Calculated properties

BaCaTi2O6 (No. 123) / DFT-PBEsol / calculated E_g (direct): 2.120 eV
ordered Ga0.5Al0.5N (No. 156), -1% [1-100] uniaxial strain / HSE06@PBE / calculated E_g (direct): 3.854 eV